Calculated properties

- CsFe(CO$_{3}$)$_{2}$ (R-3): HSE06 magnetization M 0.00 μB/atom